Calculated properties

## cubic SrTiO3 (Pm-3m), Re on Sr's site
DD-RSH-CAM results
remark: a further charge may be stable
most positive stable charge state: 5 e
lower limit of the stable charge states: 0.00 e

## clean 4H-SiC(112̄0) surface, surface C atom (bonded to 3 Si, and to C of the adsorbate; 0.1 Å above the adsorbate-free surface's top heavy atom) beside intact adsorbed pyridine, areal coverage of 0.93 per square nanometer
PBEsol ΔSCF on r²SCAN+rVV10 geometries results
BE(C 1s) relative to E_vac of the surface prior to adsorption (single-line experimental calibration): 289.33 eV
C 1s relative binding energy (substrate line set to zero): 1.23 eV

## gaseous FeCp2, name: bis(cyclopentadienyl)iron
G0W0@ωB97X-D3(BJ)//ωB97X-D3(BJ) results
remark: not checked against measurements
ionisation energy of occupied level 1, counted from the highest, degenerate levels grouped: 6.7 eV
ionisation energy of occupied level 2, counted from the highest, degenerate levels grouped: 7.6 eV
ionisation energy of occupied level 3, counted from the highest, degenerate levels grouped: 9.0 eV
ionisation energy of occupied level 4, counted from the highest, degenerate levels grouped: 9.3 eV
ionisation energy of occupied level 5, counted from the highest, degenerate levels grouped: 12.2 eV
ionisation energy of occupied level 6, counted from the highest, degenerate levels grouped: 13.0 eV

## amorphous Ga2O3, O atom (bonded to 3 Ga; 2.76 Å from the defect) at an O vacancy (charge +2; the missing O was bonded to 3 Ga; nearest metals Ga at 1.7 Å, Ga at 2.0 Å, Ga at 2.8 Å, Ga at 3.3 Å and Ga at 3.3 Å)
r2SCAN meta-GGA results
remark: such values missed their lab check; a learned potential made the glass; includes a lasting rearrangement of the glass
C_Q (e²qQ/h) of ¹⁷O: 4.01 MHz
quadrupolar asymmetry parameter ηQ: 0.56

## 180° domain wall on (112̄0) in R3c LiNbO₃, Y wall at -3% equibiaxial strain transverse to Ps
DFT (PBEsol) results
remark: not checked against measurements
wall energy: 162.9 mJ/m²
activation energy per unit area for moving the entire domain wall one step: 51.6 mJ/m²
polarization jump across the domain wall: 174.4 μC/cm2

## (0001) face of bare cobalt, ordered monolayer of the thiol C18H38S (R-SH → RS* + ½ H2, R = octadecyl), surface density 4.76 molecules per nm², 1 in each cell
rev-vdW-DF2 results
number of gauche defects in the chains: 0 per cell
avg. no. of bonds to substrate: 3 per molecule
average S–Co bond length (molecule–surface): 2.26 Å

## hexagonal La2O3 (P-3m1), Y on La's site next to a vacancy of O, in its lowest form at each charge
DD-r²SCAN results
remark: the supercell may bias an open shell's anisotropy; not checked against measurements
formation energy shift per percent of tensile biaxial (001) strain, q = +1, at EF = EV: 23 meV/%
lowest slope of formation energy vs. tensile strain among defect orientations, uniaxial stress along [100], charge +1, Fermi level at the valence band maximum: -1 meV/%
strain coefficient of the formation energy (tension positive) for uniaxial loading along [100] with free lateral relaxation, most positive over orientations, charge +1, Fermi level at EV: 15 meV/%

## pristine (0001) face of beta-Si₃N₄, gain peak (mostly the umbrella of CH3 bonded to Si) in the infrared difference spectrum (after less before, reacting groups only, field normal to the surface, 20 cm-1 line width) of the step SiMe3(NMe2) → SiMe3* + NMe2*, A_cell = 1.5 nm²
r²SCAN+rVV10 results
remark: not checked against measurements; the product may have lower forms
IR band strength gained per cell, quoted for a single line with the same peak height: 14 km/mol